First-principles data

We ran DFT-r2SCAN on FrCs₂I₃Cl₆ [C2/m] and found that its E_f is -1.37 eV/atom.

We ran DFT-PBEsol on BaPdP [P6₃/mmc] and found that its elastic stiffness coefficient c44 is 29.28 GPa, its Poisson's ratio νH in the Hill approximation is 0.325, its polycrystalline longitudinal elastic wave velocity vl is 4.248 km s⁻¹, its transverse elastic wave velocity in the polycrystal is 2.162 km s⁻¹ and its ΘD (elastic) is 251.9 K.

When TaNi2Al3 [P4/mmm] is calculated with SCAN+rVV10, the density of electronic states g(E) within roughly 0.4 eV on either side of the Fermi level is 0.391 states/eV per atom.

We ran DFT-r2SCAN on WZn2Ga [P4/mmm] and found that its lowest zone-center optical phonon frequency (negative if imaginary) is 129.8 1/cm.

We ran DFT-PBEsol on YScAlN₃ [P3m1] (-1% [0001] uniaxial strain) and found that its lowest zone-center optical phonon frequency (negative if imaginary) is 151.2 1/cm, its Tr(κL)/3 at room temperature is 8.832 W/(m·K), its lattice thermal conductivity perpendicular to the c axis at room temperature is 9.100 W/(m·K), its c-axis phonon thermal conductivity κph at room temperature is 8.296 W/(m·K) and its κl,avg (300 K, no isotope scattering) is 8.833 W/(m·K).

When NbVC [P4/nmm] is calculated with PET-MAD-S 1.6 (machine-learned potential), the E_f is -0.58 eV/atom.

We ran r2SCAN+D3(BJ) on InGaTe₅ [Cmc2₁] and found that its average distance from Ga to its 4 nearest neighbors is 2.673 Å.

When SnTiF6 [Fm-3m] is calculated with DFT-PBEsol, the bulk modulus is 58 GPa.

When HfRhP [P-62m] (in the unit cell of TaRhP) is calculated with WC, the density of electronic states g(E) within roughly 0.2 eV on either side of the Fermi level is 0.505 states/eV per atom.

We ran OFR2 on Mg₄TaNbN₆ [Cm] and found that its electron band mass is 0.94 m0.

When In5As2Sb3 [Imm2] is calculated with DFT-PBEsol, the modulus of rigidity (Hill average) is 22.58 GPa, the aggregate Young's modulus Y (VRH) is 58.39 GPa, the Poisson's ratio νH in the Hill approximation is 0.293, the theoretical Vickers hardness (Hv, empirical model) is 3.409 GPa, the polycrystalline longitudinal elastic wave velocity vl is 3.689 km s⁻¹ and the transverse elastic wave velocity in the polycrystal is 1.996 km s⁻¹.

We ran PET-OMat-S (machine-learned potential) on LaZnSi [P6₃/mmc] and found that its lowest zone-center optical phonon frequency (negative if imaginary) is 87.17 1/cm.

When copper germanium telluride [Imm2] (-0.75% [001] uniaxial strain) is calculated with DFT-r2SCAN, the V/N is 26.8 Å3/atom.

We ran DFT-PBEsol on InHfSb [P4/nmm] and found that its V/N is 23.6 Å3/atom.

When Ca₂ZnO₃ [Immm] is calculated with DFT (LDA), the E_f is -2.64 eV/atom.

We ran DFT-r2SCAN on Pt2Cu3Ni3 [Fmmm] and found that its computed bandgap is 0.00 eV.